PBE predicts that a 2D sheet of ordered Cd₀.₅Zn₀.₅Cl₂ (biaxially strained in plane by +1.2%) has an electron affinity of 4.0 eV.
PBE predicts that Ca2AlNbO6 (P4/mmm) has a formation energy of -2.9 eV per atom.
PBEsol gives ZrSiC₂ (P3m1, no. 156) (P3m1 site ordering, fraction of unlike pairs = 12%) a volume of 13 Å³ per atom.
PBEsol predicts that ordered PbZr₀.₅Ti₀.₅O₃ (P4mm, no. 99) (+0.75% [100] uniaxial strain) has a volume of 13 Å³ per atom.